First-principles data

Within DFT-r2SCAN, 12.7 C atoms per nm² between two CsCl-type RuAl(110) crystals (bottom-to-top order, close-packed directions parallel) (remark: an idealized interface; a lower structure may exist) is found to have a Bader charge of interlayer C, averaged over atoms of -0.89 e, a shortest C-Al contact of 2.09 Å and a shortest C-Ru contact of 2.02 Å.
Within DFT-r2SCAN, the fcc Rh(001) / 6.9 C atoms per nm² / fcc Rh(001) junction (listed from the bottom up, close-packed rows parallel) (remark: an idealized interface) is found to have a Bader charge of interlayer C, averaged over atoms of -0.58 e and a shortest C-Rh contact of 1.95 Å.
the C11b WSi<sub>2</sub>(110)/C11b WSi<sub>2</sub>(110) interface containing 7.1 × 10¹⁴ C atoms/cm² (bottom-to-top order, close-packed directions parallel) was studied in DFT-r2SCAN (remark: an idealized interface; a lower structure may exist), where its Bader charge of interlayer C, averaged over atoms equals -1.13 e, its shortest C-Si contact equals 1.84 Å and its shortest C-W contact equals 2.29 Å.
the MnP-type NiSi(010) / 3.5 C atoms per nm² / MnP-type NiSi(010) junction (listed from the bottom up, close-packed rows parallel) was studied in DFT-r2SCAN (remark: an idealized interface), where its Bader charge of interlayer C, averaged over atoms equals -1.68 e, its shortest C-Si contact equals 1.89 Å and its shortest C-Ni contact equals 2.11 Å.